DFT results

- Co5V3TiScLi3Ge5 (#8): r2SCAN+rVV10 cohesion energy 4.53 eV atom⁻¹
- Y3CO (#12): r2SCAN cohesion energy 6.09 eV atom⁻¹
- YTlO3 (#73): r2SCAN cohesion energy 5.22 eV atom⁻¹
- Ti4Sc7N12 (#2): r2SCAN cohesion energy 6.53 eV atom⁻¹, electronic density of states at the Fermi level N(E_F) 0.112 per eV per atom